Computed values

α-cristobalite SiO2(101) surface with a single-silanol density of 4.9 nm⁻², reaction O-SbI2* + H2O → O-SbI(OH)* + HI (co-reactant's ligand exchange; following O-H* + SbI3 → O-SbI2* + HI; the grafted Sb is bonded to one O of the surface), 1.63 nm² cell; transition-state theory on ωB97M-V//r2SCAN+rVV10 with a CCSD(T) cluster correction (remark: r2SCAN+rVV10 missed its lab check on barriers; a lower path may exist); log10 of the rate of crossing the barrier in s⁻¹ (from the gas at 1 Torr, per free site, 100 °C): -6.1; log10 of the rate of crossing the barrier in s⁻¹ (from the gas at 1 Torr, per free site, 200 °C): -4.6; log10 of the rate of crossing the barrier in s⁻¹ (from the gas at 1 Torr, per free site, 300 °C): -3.6; log10 of the rate of crossing the barrier in s⁻¹ (from the gas at 1 Torr, per free site, 400 °C): -2.9; log10 of the rate constant of crossing the barrier in s⁻¹ (from the adsorbed state, 100 °C): -3.4; log10 of the rate constant of crossing the barrier in s⁻¹ (from the adsorbed state, 200 °C): -0.2